{"compound": "heterobilayer of MoS2 stacked on polar α-In2Se3", "system": "√7×√7 on 2×2 cells, rotated by 19°, the polar layer strained to fit, the polar layer's dipole towards MoS2, which lies on its fourfold side", "method": "HSE06 on r²SCAN+rVV10 geometries", "remark": "not checked against measurements", "calculated band gap [eV]": 1.44}
{"compound": "amorphous Ga-Zn-O with Ga:Zn = 5:1", "system": "Zn atom (neighbours O at 1.89, 1.90 and 1.92 Å; H at 1.64 and 1.96 Å; nearest metal Zn at 2.90 Å; 1.64 Å from the defect) at an O vacancy holding two H (charge +1; as two H on metals; the missing O was bonded to 2 Ga and 2 Zn; nearest metals Ga at 2.0 Å, Zn at 2.0 Å, Zn at 2.3 Å, Ga at 2.4 Å and Ga at 3.3 Å)", "method": "LAK on r²SCAN geometries", "remark": "a learned potential made the glass; the isotropic part lacks core polarization; this form is never the stable one in HSE06", "⁶⁷Zn isotropic hf coupling [MHz]": -81.0, "smallest-magnitude principal value of the ⁶⁷Zn hyperfine tensor [MHz]": -58.0, "principal ⁶⁷Zn hyperfine coupling constant of intermediate magnitude [MHz]": -76.0, "⁶⁷Zn HFC tensor principal value of greatest magnitude [MHz]": -107}
{"compound": "parallel H-MoTe2 bilayer switching from AbA BcB to AbA CaC stacking by interlayer sliding", "system": "at 0.5 GPa vertical pressure, sites listed from the bottom up, capitals for anions", "method": "optB86b-vdW", "remark": "the same calculation in r2SCAN+rVV10 missed its lab check; sensitive to the choice of valence shells", "domain wall width w_shear (FK model) [nm]": 2.98}
{"compound": "the reaction CuO(dmap)* → CuO* + dmap* on Cu(111)", "system": "dmap: 1-dimethylamino-2-propoxide", "method": "rev-vdW-DF2", "remark": "this method missed its lab check", "activation energy from the adsorbed reactant [eV]": 0.92}